AuLuTe2 in No. 166; r2SCAN; atomic volume 35.5 Å³/atom
NaSmUO5 in P-1; r2SCAN; atomic volume 14.8 Å³/atom
TiP3N6 in Pca21; r2SCAN+rVV10; atomic volume 11.3 Å³/atom
CaLa$_{2}$IrO$_{6}$ in C2/m; r2SCAN; atomic volume 14.7 Å³/atom
MoAu$_{3}$P$_{2}$ in P2$_{1}$/m, treated as non-magnetic; r2SCAN+rVV10; atomic volume 17.2 Å³/atom
MgGa$_{2}$C$_{2}$ in P$\bar{6}$; r2SCAN; atomic volume 15.4 Å³/atom
HfCuAg$_{2}$ in P4mm; r2SCAN; atomic volume 17.0 Å³/atom
Ba$_{2}$CaMnSe$_{4}$ in Pnma; r2SCAN; atomic volume 29.8 Å³/atom
FePt$_{2}$ in I4/mmm; r2SCAN; atomic volume 14.4 Å³/atom
NaBaInTeO$_{6}$ in P$\bar{6}$c2; r2SCAN; atomic volume 14.6 Å³/atom
Cu$_{2}$PtSi in Pnma; r2SCAN; atomic volume 13.1 Å³/atom
LiCr$_{3}$N$_{4}$ in P6$_{3}$/mmc, treated as non-magnetic; r2SCAN; atomic volume 8.0 Å³/atom
TiNbAs2 in P21/m; r2SCAN; atomic volume 17.9 Å³/atom
Mg3MnScN4 in P21/m; r2SCAN; atomic volume 11.9 Å³/atom
LiGaAl$_{2}$As$_{2}$Se$_{2}$ in Pmc2$_{1}$; r2SCAN; atomic volume 23.0 Å³/atom
SnSb$_{2}$Se$_{3}$S in Pm; r2SCAN+rVV10; atomic volume 27.0 Å³/atom
Fe$_{4}$Ni$_{4}$N in I4/mmm; r2SCAN; atomic volume 10.7 Å³/atom
ZrSbF$_{7}$ in Cmme; r2SCAN+rVV10; atomic volume 13.6 Å³/atom
GeTa$_{2}$O$_{7}$ in P4$_{2}$/mmc; r2SCAN+rVV10; atomic volume 12.6 Å³/atom
BeV$_{4}$O$_{9}$ in P4/n; r2SCAN+U; atomic volume 11.2 Å³/atom
YC in Pnma; r2SCAN+rVV10; atomic volume 16.8 Å³/atom
TiWMn$_{2}$ in Fm$\bar{3}$m; r2SCAN; atomic volume 13.0 Å³/atom
ScIr5PtSnB in Imm2; r2SCAN; atomic volume 14.6 Å³/atom
VSb3S6 in P21/m; r2SCAN+rVV10; atomic volume 24.0 Å³/atom